Calculated properties

compound  case  theory  remark  result
HCOOH* → CHOH* + O* on Mo(110) precovered with 6.2 O/nm²  1.12 nm² cell  harmonic transition-state theory on optB88-vdW//rev-vdW-DF2  the same calculation in rev-vdW-DF2 missed its lab check on clean surfaces' barriers; the barrier may be too high, as the path starts above the reactants' lowest state; any barrier to entering the layer is left out  log10 of the reaction probability per collision from the gas (300 °C, if the layer doesn't block it) 0.0
surface reaction BH2OH_ads → BHOH_ads + H_ads on single-crystal Ru(0001)  -  harmonic transition-state theory on rev-vdW-DF2  this method missed its lab check on barriers  log10 of the reaction probability per collision from the gas (300 °C) 0.0
O2 dissociation (O2* → 2 O*) on Rh(111) with 3.0 preadsorbed CH2CHCH2 per nm²  1.01 nm² cell  harmonic transition-state theory on RPBE//rev-vdW-DF2  any barrier to entering the layer is left out  log10 of the reaction probability per collision from the gas (300 °C, if the layer doesn't block it) 0.0